a rearranged form of amorphous SiO2 with OH, after adsorbing 1.4 HF per nm², 1.45 nm² cell by r²SCAN+rVV10 (remark: a rebuilt layer, which a real surface needn't reach; one patch of a glass that a learned potential made) => lowest unoccupied level of the slab's upper half (relative to vacuum) -2.30 eV